Calculated properties

r2SCAN gives K3ScIn2O6 (C2/m, no. 12) an electron occupation of the 5p subshell per indium atom of 0.7, a barycentre of the filled part of the In 5p band referenced to the valence band edge Ev of -2.37 eV, an electron occupation of the 2p subshell per oxygen atom of 5.1 and a barycentre of the filled part of the O 2p band referenced to the valence band edge Ev of -1.32 eV.

r2SCAN gives TmNiGa2 (Cmcm) an electron occupation of the 5d subshell per thulium atom of 2.2, an occupied Tm 5d band center relative to the Fermi level of -2.67 eV, an electron occupation of the 3d subshell per nickel atom of 8.8, an occupied Ni 3d band center relative to the Fermi level of -2.01 eV, an electron occupation of the 4s subshell per gallium atom of 1.1 and an occupied Ga 4s band center relative to the Fermi level of -6.76 eV.

r²SCAN+rVV10 predicts that TaO2Cl (tantalum dioxide chloride) (Cmcm, no. 63) has an electron occupation of the 5d subshell per tantalum atom of 2.3, a barycentre of the filled part of the Ta 5d band referenced to the valence band edge Ev of -3.98 eV, an electron occupation of the 2p subshell per oxygen atom of 4.8, a barycentre of the filled part of the O 2p band referenced to the valence band edge Ev of -3.11 eV, an electron occupation of the 3p subshell per chlorine atom of 5.4 and a barycentre of the filled part of the Cl 3p band referenced to the valence band edge Ev of -1.38 eV.

r2SCAN predicts that Ru2AlSn (P4/mmm, no. 123) has an electron occupation of the 4d subshell per ruthenium atom of 7.7, an occupied Ru 4d band center relative to the Fermi level of -2.11 eV, an electron occupation of the 3p subshell per aluminum atom of 2.0, an occupied Al 3p band center relative to the Fermi level of -3.85 eV, an electron occupation of the 5s subshell per tin atom of 1.1 and an occupied Sn 5s band center relative to the Fermi level of -8.84 eV.

r2SCAN gives V2CoRh3 (Cmmm, no. 65) an electron occupation of the 3d subshell per vanadium atom of 3.8, an occupied V 3d band center relative to the Fermi level of -2.43 eV, an electron occupation of the 3d subshell per cobalt atom of 7.7, an occupied Co 3d band center relative to the Fermi level of -2.59 eV, an electron occupation of the 4d subshell per rhodium atom of 8.3 and an occupied Rh 4d band center relative to the Fermi level of -3.32 eV.

r²SCAN+U gives Ba4YNp3O12 (C2/m, no. 12) an electron occupation of the 5p subshell per barium atom of 5.9, a barycentre of the filled part of the Ba 5p band referenced to the valence band edge Ev of -12.68 eV, an electron occupation of the 4d subshell per yttrium atom of 1.2, a barycentre of the filled part of the Y 4d band referenced to the valence band edge Ev of -3.58 eV, an electron occupation of the 6d subshell per neptunium atom of 1.5 and a barycentre of the filled part of the Np 6d band referenced to the valence band edge Ev of -4.15 eV.

r2SCAN gives TaCrPd6 (P4/mmm, no. 123) an electron occupation of the 5d subshell per tantalum atom of 3.6, an occupied Ta 5d band center relative to the Fermi level of -3.46 eV, an electron occupation of the 3d subshell per chromium atom of 4.8, an occupied Cr 3d band center relative to the Fermi level of -1.42 eV, an electron occupation of the 4d subshell per palladium atom of 9.3 and an occupied Pd 4d band center relative to the Fermi level of -3.12 eV.

r2SCAN gives Y4Ru2Au (R-3m, no. 166) an electron occupation of the 4d subshell per yttrium atom of 2.0, an occupied Y 4d band center relative to the Fermi level of -1.79 eV, an electron occupation of the 4d subshell per ruthenium atom of 7.6, an occupied Ru 4d band center relative to the Fermi level of -1.59 eV, an electron occupation of the 5d subshell per gold atom of 9.5 and an occupied Au 5d band center relative to the Fermi level of -5.28 eV.

r2SCAN gives Cs2Tl3F5 (C2/m, no. 12) an electron occupation of the 2p subshell per fluorine atom of 5.7 and a barycentre of the filled part of the F 2p band referenced to the valence band edge Ev of -2.33 eV.

r²SCAN+rVV10 gives Ba3Po2Se (P-3m1, no. 164) an electron occupation of the 5p subshell per barium atom of 6.0, a barycentre of the filled part of the Ba 5p band referenced to the valence band edge Ev of -12.82 eV, an electron occupation of the 6p subshell per polonium atom of 5.4, a barycentre of the filled part of the Po 6p band referenced to the valence band edge Ev of -0.98 eV, an electron occupation of the 4p subshell per selenium atom of 5.5 and a barycentre of the filled part of the Se 4p band referenced to the valence band edge Ev of -1.60 eV.

r2SCAN gives BaIn2Al2 (I4/mmm) an electron occupation of the 3p subshell per aluminum atom of 2.4 and an occupied Al 3p band center relative to the Fermi level of -2.82 eV.

r2SCAN predicts that UOsGa5 (P4/mmm, no. 123) has an electron occupation of the 6d subshell per uranium atom of 3.1, an occupied U 6d band center relative to the Fermi level of -3.21 eV, an electron occupation of the 5f subshell per uranium atom of 3.0, an occupied U 5f band center relative to the Fermi level of -0.63 eV, an electron occupation of the 5d subshell per osmium atom of 7.1 and an occupied Os 5d band center relative to the Fermi level of -2.50 eV.